With HSE03, we obtain for monoclinic Na$_4$Se$_5$S (Cm) (remark: doubtful: it includes the strain energy of another functional's geometry) an alloy formation enthalpy from the Cmc21 parent compounds Na$_2$S$_3$ and Na$_2$Se$_3$ of 14.08 meV/atom.